MFM-300(V(III)) (C16H8O10V2) / r2SCAN+rVV10 / electron mass (in the ab plane): 40 m_e / electron mass (along c): 3.1 m_e
C11H11CaNO7 (P-1, no. 2) / r2SCAN+rVV10 / electron mass (at 11° from b): 3.4 m_e / electron mass (at 18° from c): 5.6 m_e / electron mass (at 12° from the normal to the bc plane): 10 m_e
Cs3MnO4 (Imm2) / r2SCAN+U / electron mass (along b): 7.1 m_e / electron mass (along a): 8.4 m_e / electron mass (along c): 15 m_e
HfS2Br2 (P-1, no. 2) / r2SCAN+rVV10 / electron mass (at 11° from c): 1.9 m_e / electron mass (at 14° from [1−10]): 3.9 m_e / electron mass (at 13° from [11−1]): 17 m_e